Simulation summary

cubic Cs2NaVCl6 (space group Fm-3m) was studied in DFT-LDA, where its near-Fermi-level density of states (DOS, window half-width ≈ 0.2 eV) equals 0.706 states/eV per atom, its spin polarization near the Fermi level equals 100 % and its max. atomic spin moment m_s equals 1.733 μB.

Within DFT (PBE), cubic AgCuPt (space group F-43m) is found to have a near-Fermi-level density of states (DOS, window half-width ≈ 0.2 eV) of 0.338 states/eV per atom.